Crystal  Space group  Theory  Volume per atom [Å^3/atom]
Ti₁₁Mo₅N₁₅  #107  r²SCAN  9.8